With r2SCAN+rVV10, we obtain for Y/V co-substituted Pca2₁ HfO₂ (Y on 9.38% of cation sites, V on 9.38% of cation sites) (stress-free boundary conditions, one quasirandom Hf₂₆Y₃V₃O₆₄ simulation cell, whole-cell polarization switching that swaps polar and spacer layers) (remark: not checked against measurements) an energy of the switched state relative to the initial state, with the dopant sites unchanged of 12.2 meV per formula unit and a half of the polarisation reversal 2P_s along the c-axis of 44.0 μC/cm².

Calculations on polar Pca2₁ HfO₂ containing Sc on 6.25% of cation sites together with compensating O-site vacancies on 1.56% of O sites (Hf₃₀Sc₂O₆₃ SQS (one configuration), (001) film strained biaxially by +3%, collective polarization reversal, o-t-o path) with DFT (PBEsol) (remark: not checked against measurements; the tetragonal structure is no minimum here, so the path may pass by others) yield an energy of the switched state relative to the initial state, with the dopant sites unchanged of 6.4 meV per formula unit and a half of the polarisation reversal 2P_s along the c-axis of 39.4 μC/cm².

With r2SCAN+rVV10, we obtain for polar Pca2₁ Hf₀.₅Zr₀.₅O₂ containing Sr on 3.12% of cation sites together with compensating O-site vacancies on 1.56% of O sites ((001)-oriented film at +2% epitaxial strain, biaxial, one Zr₁₆Hf₁₅SrO₆₃ special quasirandom structure, uniform switching in which polar layers become spacers and vice versa) (remark: not checked against measurements) an energy of the switched state relative to the initial state, with the dopant sites unchanged of 11.8 meV per formula unit and a half of the polarisation reversal 2P_s along the c-axis of 41.9 μC/cm².

With r2SCAN meta-GGA, we obtain for Sr/Ta co-substituted Pca2₁ HfO₂ (Sr on 3.12% of cation sites, Ta on 6.25% of cation sites) (stress-free boundary conditions, one quasirandom Hf₂₉Ta₂SrO₆₄ simulation cell, whole-cell polarization switching that swaps polar and spacer layers) (remark: not checked against measurements) an energy of the switched state relative to the initial state, with the dopant sites unchanged of -0.5 meV per formula unit and a half of the polarisation reversal 2P_s along the c-axis of 51.7 μC/cm².

With DFT-LDA, we obtain for Mg/Mo co-substituted Pca2₁ ZrO₂ (Mg on 6.25% of cation sites, Mo on 6.25% of cation sites) (stress-free boundary conditions, one quasirandom Zr₂₈Mg₂Mo₂O₆₄ simulation cell, whole-cell polarization switching that swaps polar and spacer layers) (remark: not checked against measurements) an energy of the switched state relative to the initial state, with the dopant sites unchanged of 4.7 meV per formula unit and a half of the polarisation reversal 2P_s along the c-axis of 56.1 μC/cm².

With DFT-LDA, we obtain for polar Pca2₁ HfO₂ containing In on 6.25% of cation sites together with compensating O-site vacancies on 1.56% of O sites ((001) layer under equibiaxial strain of -2%, one Hf₃₀In₂O₆₃ special quasi-random cell, domain-wall-free switching through Pbcm with oxygen displaced across the cation layers) (remark: not checked against measurements) an energy of the switched state relative to the initial state, with the dopant sites unchanged of 11.2 meV per formula unit and a half of the polarisation reversal 2P_s along the c-axis of 67.9 μC/cm².

With DFT (PBEsol), we obtain for Sc/Mo co-substituted Pca2₁ ZrO₂ (Sc on 12.5% of cation sites, Mo on 6.25% of cation sites) (stress-free boundary conditions, one quasirandom Zr₂₆Sc₄Mo₂O₆₄ simulation cell, whole-cell polarization switching that swaps polar and spacer layers) (remark: not checked against measurements) an energy of the switched state relative to the initial state, with the dopant sites unchanged of -0.3 meV per formula unit and a half of the polarisation reversal 2P_s along the c-axis of 49.0 μC/cm².